When scheelite LuNbO4 (I41/a) is calculated with r²SCAN, the theoretical density is 7.73 g/cm3, the energy relative to competing phases is -102 meV/atom and the cohesive energy (E_coh) is 7.11 eV atom⁻¹.